DFT results

With r²SCAN+U, we obtain for the (010) surface of SrFeF₅ (space group P2₁/c) (top layer half a layer of F, then F) a filled surface states above valence top of 0.61 eV, an empty surface states below conduction bottom of 0.37 eV and a tensile surface stress averaged over directions of 0.8 N/m. With r2SCAN meta-GGA, we obtain for the (100) surface of Sr₂YAlS₅ (space group Cmc2₁) (top layer Sr₂YAlS₅, then Sr₂YAlS₅) a filled surface states above valence top of 0.46 eV and a tensile surface stress averaged over directions of -0.1 N/m. With r²SCAN+U, we obtain for the (010) surface of CsMn2V2O7Cl (space group Pma2) (ending in half a plane of Mn2Cl2 over Cs) a filled surface states above valence top of 0.48 eV, an empty surface states below conduction bottom of 0.30 eV and a tensile surface stress averaged over directions of -0.2 N/m. Calculations on the (210) surface of LiSbF₄ (lithium tetrafluoroantimonate(III)) (space group P2₁3) (top layer F, then Sb) with r2SCAN meta-GGA yield a filled surface states above valence top of 0.54 eV, an empty surface states below conduction bottom of 0.73 eV and a tensile surface stress averaged over directions of 0.1 N/m.